First-principles data

compound, system, method, remark, result
a Ge dangling bond (backed by three Ge) near the interface of Al2O3 on Ge(001), "0.7 Å into the Ge from interface 1, the upper (001) face of Ge against Al2O3, total charge 0, reaction: Ge-H → H in one of that atom's back bonds", r2SCAN + transition-state theory with a kT/h prefactor, one path at one site in one model; a route with other bond changes is lower; not checked against measurements, "log10 of the zero-point-energy-corrected forward reaction frequency in Hz (s⁻¹) at 125 °C 0.8; log10 of the zero-point-energy-corrected forward reaction frequency in Hz (s⁻¹) at 400 °C 6.0; log10(k_reverse [s⁻¹]) at 125 °C, incl. ZPE 7.2; log10(k_reverse [s⁻¹]) at 400 °C, incl. ZPE 9.8"
a Si dangling bond (backed by three Si) near the interface of HfSiO4 on Si(001), "0.5 Å into the Si from interface 2, the lower (001) face of Si against HfSiO4, total charge 0, reaction: Si-H + HF → Si-F + H2", r2SCAN + transition-state theory with a kT/h prefactor, one path at one site in one model; not checked against measurements, "log10 of the zero-point-energy-corrected forward reaction frequency in Hz (s⁻¹) at 125 °C -3.6; log10 of the zero-point-energy-corrected forward reaction frequency in Hz (s⁻¹) at 400 °C 3.4; log10(k_reverse [s⁻¹]) at 125 °C, incl. ZPE -11.8; log10(k_reverse [s⁻¹]) at 400 °C, incl. ZPE -1.5"
"near-interface Si dangling bond backed by three Si, Al2O3 on Si(001)", "0.5 Å into the Si from interface 2, the lower (001) face of Si against Al2O3, total charge 0, reaction: among the atoms of Si-Cl + H2O, a step that breaks Si-Cl, Al-O and O-H and forms Si-O, Al-Cl and O-H", HISS + transition-state theory with a kT/h prefactor, "one path at one site in one model; a more direct path may be much lower; more than one step, with one saddle converged; not checked against measurements", log10 of the zero-point-energy-corrected forward reaction frequency in Hz (s⁻¹) at 125 °C 5.4; log10 of the zero-point-energy-corrected forward reaction frequency in Hz (s⁻¹) at 400 °C 8.7
"threefold-coordinated Si with two Si and one O neighbours and a dangling bond, near the SiO2/Si(001) interface (model 3)", "0.7 Å into the Si from interface 2, total charge 0, reaction: Si-H + HF → Si-F + H2", r2SCAN+rVV10 + transition-state theory with a kT/h prefactor, one path at one site in one model; an end point may not be fully relaxed; not checked against measurements, log10 of the zero-point-energy-corrected forward reaction frequency in Hz (s⁻¹) at 125 °C -1.0; log10 of the zero-point-energy-corrected forward reaction frequency in Hz (s⁻¹) at 400 °C 4.9
Ge dangling bond backed by two Si and one Ge near the interface of SiO2 on relaxed Si0.5Ge0.5(001), "0.9 Å into the Si0.5Ge0.5 from interface 1, total charge 0, reaction: Ge-H → bare Ge + H in a nearby bond", r2SCAN + transition-state theory with a kT/h prefactor, one path at one site in one model; the same calculation in HSE06 missed its lab check, log10 of the zero-point-energy-corrected forward reaction frequency in Hz (s⁻¹) at 125 °C -13.4; log10 of the zero-point-energy-corrected forward reaction frequency in Hz (s⁻¹) at 400 °C -2.4
a regular Si-O bond near the interface of SiO2 on the polar faces of Al0.25Ga0.75N, "1.6 Å into the amorphous SiO2 from interface 1, the metal face, (0001), of Al0.25Ga0.75N against SiO2, total charge 0, reaction: Si-O + H2O → Si-OH + H-O", r2SCAN+rVV10 + transition-state theory with a kT/h prefactor, one path at one site in one model; may include a change elsewhere in the stack; not checked against measurements, "log10 of the zero-point-energy-corrected forward reaction frequency in Hz (s⁻¹) at 125 °C -10.4; log10 of the zero-point-energy-corrected forward reaction frequency in Hz (s⁻¹) at 400 °C -0.7; log10(k_reverse [s⁻¹]) at 125 °C, incl. ZPE -25.8; log10(k_reverse [s⁻¹]) at 400 °C, incl. ZPE -9.8"
"near-interface Ga dangling bond backed by three N, Al2SiO5 on GaN(0001)", "0.9 Å into the GaN from interface 1, the Ga face, (0001), of GaN against Al2SiO5, total charge 0, reaction: Ga-H → bare Ga + H on a nearby anion", RPBE + transition-state theory with a kT/h prefactor, one path at one site in one model; not checked against measurements, log10 of the zero-point-energy-corrected forward reaction frequency in Hz (s⁻¹) at 125 °C -10.4; log10 of the zero-point-energy-corrected forward reaction frequency in Hz (s⁻¹) at 400 °C -0.6
an O vacancy near the interface of HfO2/SiO2 on Si0.5Ge0.5(001) strained to Si, "1.1 Å into the amorphous SiO2 from interface 1, the upper (001) face of Si0.5Ge0.5 against SiO2, total charge 0, reaction: Si-Si + H2O → Si-OH + H-Si", RPBE + transition-state theory with a kT/h prefactor, one path at one site in one model; may include a change elsewhere in the stack; not checked against measurements, "log10 of the zero-point-energy-corrected forward reaction frequency in Hz (s⁻¹) at 125 °C 1.6; log10 of the zero-point-energy-corrected forward reaction frequency in Hz (s⁻¹) at 400 °C 6.4; log10(k_reverse [s⁻¹]) at 125 °C, incl. ZPE -15.7; log10(k_reverse [s⁻¹]) at 400 °C, incl. ZPE -3.8"
O-vacancy defect near the interface between Al2O3 and Al0.25Ga0.75N(0001), "1.1 Å into the amorphous Al2O3 from interface 2, the N face, (000-1), of Al0.25Ga0.75N against Al2O3, total charge +2, reaction: among the atoms of H in the O vacancy + H on a nearby anion, a step that breaks Al-O, Al-O, O-Al and O-H and forms O-H", HSE06 + transition-state theory with a kT/h prefactor, one path at one site in one model; a more direct path may be much lower; not checked against measurements, "log10 of the zero-point-energy-corrected forward reaction frequency in Hz (s⁻¹) at 125 °C -7.8; log10 of the zero-point-energy-corrected forward reaction frequency in Hz (s⁻¹) at 400 °C 0.9; log10(k_reverse [s⁻¹]) at 125 °C, incl. ZPE -12.1; log10(k_reverse [s⁻¹]) at 400 °C, incl. ZPE -1.7"
O monovacancy close to the am-SiO2/beta-Ga2O3(-201) heterointerface, "5.1 Å into the amorphous SiO2 from interface 1, total charge 0, reaction: Si-Si + H2O → Si-OH + H-Si", HISS + transition-state theory with a kT/h prefactor, one path at one site in one model; an end point may not be fully relaxed; not checked against measurements, "log10 of the zero-point-energy-corrected forward reaction frequency in Hz (s⁻¹) at 125 °C -3.9; log10 of the zero-point-energy-corrected forward reaction frequency in Hz (s⁻¹) at 400 °C 3.2; log10(k_reverse [s⁻¹]) at 125 °C, incl. ZPE -22.6; log10(k_reverse [s⁻¹]) at 400 °C, incl. ZPE -7.8"